DFT results

1. Eu$_{3}$GaO$_{6}$ (Cmc2$_{1}$), neutral V$_{\mathrm{O}}$ center (site 4 of 4), periodic cell with 40 atoms: DFT (PBEsol) mean outward relaxation of the nearest neighbours around the defect 0.186 Å, maximum host-atom displacement 0.232 Å
2. (101)-oriented Al$_{5}$RhRu$_{4}$ surface (P4/m), 10.8 Å thick: N12 work function Φ 4.02 eV
3. Al$_{4}$Rh$_{5}$Zr (P4/mmm): DFT (PBEsol) (remark: without LO-TO splitting) maximum zone-center phonon frequency (no LO-TO splitting) 405 cm^-1
4. GaSi2GeC3N (Pm): PET-OMAD-S (machine-learned potential) isotropic shear modulus μ (Hill approximation) 148.1 GPa, Young's modulus (Voigt–Reuss–Hill average) 355.5 GPa, highest zone-center phonon frequency of the computed cell 819.8 cm^-1, alloy formation enthalpy from the Pm parent compounds GaSi$_{3}$C$_{3}$N and GaGe$_{3}$C$_{3}$N -9.140 meV atom⁻¹, Poisson's ratio from the Hill-averaged bulk and shear moduli 0.200, empirical Vickers hardness estimate 22.36 GPa
5. ordered Mg$_{0.25}$Zn$_{0.75}$O (Cc), neutral V$_{\mathrm{Zn}}$ center (site 2 of 3), pure-element reservoirs, 32-atom supercell: r2SCAN meta-GGA formation energy E$_{f}$ 6.25 eV
6. AlAs$_{2}$Hf$_{6}$ (P$\bar{6}$2m): HSE06 hybrid DFT (remark: doubtful: it includes the strain energy of another functional's geometry) E$_{f}$ -0.72 eV atom⁻¹
7. AlCu$_{2}$Pt (F$\bar{4}$3m): DFT (PBEsol) E$_{f}$ -0.45 eV atom⁻¹
8. (001)-oriented Bi$_{5}$Se$_{8}$ surface (F$\bar{4}$3m), 11.9 Å thick: r²SCAN+D4+SOC (remark: doubtful: it includes the strain energy of another functional's geometry) E$_{surf}$ 0.22 J m-2